monoclinic In8TeSeS6 (#8) by HSE06@PBE => calculated Eg (direct) 2.103 eV
orthorhombic NiPtV (#44), under uniaxial strain of +2% in the [100] direction, other dimensions fixed by DFT (PBE) => mean density of states in a window of roughly ±0.2 eV centred on EF 0.851 states/eV per atom, mean magnitude of the group velocity on the Fermi surface 3.358 10⁵ m/s, strain energy Es 6.477 meV atom⁻¹, axial stress under uniaxial loading (tensile positive) 7.092 GPa
Sc2Sb2S3Te3 (C2/m) by HSE06 hybrid DFT (remark: doubtful: the step to a band edge, which was taken from another method's bands, may not hold here) => calculated band-gap energy 0.8 eV
SnGeBi2Te5 (R3m) by rev-vdW-DF2 => atomic volume 33 A^3/atom
ZrTiO4 (I-4m2), -1% biaxial strain in the (001) plane by DFT (PBEsol) => strain energy Es 2.129 meV atom⁻¹, mean in-plane normal stress in the tension-positive convention -2.610 GPa
TaZr2SnSe3S5 (P3m1) by r2SCAN meta-GGA (remark: doubtful: it includes the strain energy of another functional's geometry) => formation energy per atom -1.0 eV/atom
hexagonal ReMoS4 (#187), pressure: 4 GPa by PBE+D3(BJ) => unit-cell parameter a 3.095 angstrom, c 11.56 angstrom, volumetric mass density 7.104 g/cm3, average nearest-neighbour interatomic distance 2.387 angstrom, shortest Re–X distance (X in the first shell) 2.389 angstrom, longest Re bond length in the first coordination shell 2.389 angstrom
hexagonal MoW3Se8 (#187), pressure: 8 GPa by MACE-MPA-0+D3(BJ) (machine-learned potential) => atomic volume 18 A^3/atom
tetragonal Fe2YB2 (#139), -4.5% (100) biaxial strain by r2SCAN meta-GGA => magnetic moment 0.4 μ_B/atom
monoclinic Pt3Se2Te4 (#12), C2/m-type order, 50% pairs of dissimilar atoms by optB88-vdW => mean density of states in a window of roughly ±0.2 eV centred on EF 0.300 states/eV per atom
monoclinic SnSi3CGe3 (#8), -0.75% (010) biaxial strain by DFT (PBEsol) => longest Si bond length in the first coordination shell 2.567 angstrom, out-of-plane strain normal to (010) 0.660 %
cubic V2La2O7 (#227) by DFT (PBEsol) => formation energy per atom -3.0 eV/atom
monoclinic ScLuSi2O7 (#5), pressure: 8 GPa by r2SCAN meta-GGA => unit-cell parameter a 6.595 angstrom, unit-cell parameter b 8.437 angstrom, c 4.626 angstrom, volumetric mass density 5.107 g/cm3, average nearest-neighbour interatomic distance 1.705 angstrom
tetragonal Ni2PtMn9 (#123) by PET-OMat-S (machine-learned potential) (remark: not the ground state) => c44 130.0 GPa, VRH Poisson's ratio 0.232, longitudinal acoustic velocity (polycrystalline average) 5.397 km s⁻¹, polycrystalline transverse sound velocity 3.187 km s⁻¹, θD from elastic constants 461.1 K
rhombohedral AlIn2N3 (#146) by DFT (PBE) => formation energy per atom -0.3 eV/atom
orthorhombic InLiOTe (#25), -2.25% (001) biaxial strain by r2SCAN meta-GGA (remark: doubtful: it relaxed to a cell whose proportions differ from the given one's by over 8%) => mean density of states in a window of roughly ±0.2 eV centred on EF 0.207 states/eV per atom, mean magnitude of the group velocity on the Fermi surface 4.477 10⁵ m/s, strain energy Es 2.596 meV atom⁻¹, mean in-plane normal stress in the tension-positive convention -0.885 GPa
rhombohedral HgCsAs3O6 (#146), +2% (0001) biaxial strain by r2SCAN meta-GGA => direction-averaged hole mass mh (harmonic mean) 0.940 m_0, strain energy Es 1.951 meV atom⁻¹, mean in-plane normal stress in the tension-positive convention 0.937 GPa
rhombohedral BiSbSe3 (#160) by PET-MAD-S 1.6+D3(BJ) (machine-learned potential) => incompressibility 36 GPa
tetragonal AlGa3P2As2 (#115) by SevenNet-l3i5 (machine-learned potential) => incompressibility 68 GPa
orthorhombic Fe3Mn5Nb4 (#38) by DFT (PBE) => atomic volume 13 A^3/atom
tetragonal MoWO6 (#123), pressure: 7.5 GPa by r2SCAN meta-GGA => ΔV/V0 -2.861 %
cubic Nb3Sb (#223), +1.6% (001) biaxial strain, out-of-plane dimension fixed by DFT (PBEsol) => average nearest-neighbour interatomic distance 2.714 angstrom, shortest Nb–X distance (X in the first shell) 2.617 angstrom, longest Nb bond length in the first coordination shell 3.250 angstrom
trigonal SiC (#156), +1.5% (0001) biaxial strain by DFT (PBE) => static dielectric constant ε0 11; vs measured: unstrained SiC (6H, P63mc): static permittivity 9.7 (298 K)
monoclinic SnZrHfGeO8 (#6), under uniaxial strain of -0.5% in the [001] direction by DFT (PBEsol) => direction-averaged hole mass mh (harmonic mean) 1.727 m_0, strain energy Es 0.149 meV atom⁻¹, axial stress under uniaxial loading (tensile positive) -0.692 GPa
wurtzite CuBr by r2SCAN meta-GGA => volumetric mass density 5.265 g/cm3, average nearest-neighbour interatomic distance 2.440 angstrom, unit-cell parameter a 3.985 angstrom, c 6.580 angstrom, mean distance d_avg of the 4 nearest atoms from the Br site 2.449 angstrom; vs measured: a = 4.06, c = 6.66 Å (wurtzite, listed as 300 K, but phase stable only at 658-743 K); CuBr (F-43m): density 5.05 g/cm³
Fe5Co4Pd (P4/m), -1.6% uniaxial strain along [110] by DFT (PBEsol) => magnetic moment 2.1 μ_B/atom
trigonal Sn6C5Ge (#156) by r²SCAN+rVV10 (remark: doubtful: it includes the strain energy of another functional's geometry) => formation energy per atom 0.7 eV/atom
fcc Rh by DFT (PBE) => c44 188.6 GPa, VRH Poisson's ratio 0.251, longitudinal acoustic velocity (polycrystalline average) 6.268 km s⁻¹, polycrystalline transverse sound velocity 3.616 km s⁻¹, θD from elastic constants 493.6 K; vs measured: C44 184 GPa (single crystal), Poisson's ratio 0.26 (fcc, 298 K, annealed), longitudinal speed of sound 6190 m/s, or 6.19 km/s (fcc, 293 K), transverse speed of sound 3470 m/s, Debye temperature 480 K (low-temperature value)
orthorhombic PbTiBa2O6 (#38) by r2SCAN meta-GGA (remark: doubtful) => direction-averaged hole mass mh (harmonic mean) 0.597 m_0
SnSSe, free-standing 2D crystal by DFT (PBEsol) => calculated band-gap energy 0.9 eV
trigonal Sn3La2SrO9 (#164), pressure: 5 GPa by DFT (PBEsol) => atomic volume 14 A^3/atom
Si5Ge3Sn2 (R3m), +1.5% biaxial strain in the (0001) plane, other dimensions held by MACE-MPA-0 (machine-learned potential) => strain energy Es 5.239 meV atom⁻¹, mean in-plane normal stress in the tension-positive convention 2.266 GPa